{"compound": "gas-phase reaction Hf(CH3O)3Cp + B(OH)(OSiH3)2 → Hf(OB(OSiH3)2)(CH3O)3 + CpH", "system": "second reactant: a molecular model of boron's hydroxyl; surface modeled: silica", "method": "transition-state theory with Eckart tunneling on ωB97M-V//ωB97X-D3(BJ)", "remark": "not checked against measurements; another of the model's groups binds in the highest saddle, which may lie too low; part of the path wasn't followed, so the barrier may be higher", "log10 of the reaction probability per collision (100 °C, high-pressure limit)": -13.6, "log10 of the reaction probability per collision (200 °C, high-pressure limit)": -12.4, "log10 of the reaction probability per collision (300 °C, high-pressure limit)": -11.6, "log10 of the reaction probability per collision (400 °C, high-pressure limit)": -10.9}
{"compound": "clean W(110)", "system": "reaction MoCl5 → MoCl4* + Cl* at a full inhibitor layer of benzotriazole (bound by benzotriazole → C6H5N3*; 2.0 per nm²), 1.48 nm² periodic slab, gas held at 10 Pa", "method": "transition-state theory on rev-vdW-DF2//r2SCAN+rVV10", "remark": "not checked against measurements; an unconfirmed saddle; the inhibitors move aside, over an unknown barrier; with estimated vibrations", "log10 of the reaction probability per collision (400 °C)": 0.0}
{"compound": "clean Cu(111)", "system": "reaction [C2H4S]H* + RuO4 → [C2H4S]ORuO2(OH)* at a full inhibitor layer of ethanethiol (bound by EtSH → C2H5S* + ½ H2; 6.1 per nm²), 1.48 nm² periodic slab, gas held at 10 Pa", "method": "transition-state theory on r2SCAN+rVV10", "remark": "not checked against measurements; each molecule is taken to wait as the bound ion; with estimated vibrations", "log10 of the reaction probability per collision (250 °C)": -4.6}
{"compound": "gas-phase reaction MoOF4 + cyclo[OSiH2OSiH2OSiH2] → MoO(OSiH2OSiH2OSiH2F)F3", "system": "second reactant: a molecular model of a siloxane ring of three Si; surface modeled: silica", "method": "transition-state theory with Eckart tunneling on ωB97M-V//ωB97X-D3(BJ) (ωB97X-V for some structures)", "remark": "not checked against measurements", "log10 of the reaction probability per collision (100 °C, high-pressure limit)": -8.2, "log10 of the reaction probability per collision (200 °C, high-pressure limit)": -7.5, "log10 of the reaction probability per collision (300 °C, high-pressure limit)": -7.1, "log10 of the reaction probability per collision (400 °C, high-pressure limit)": -6.7}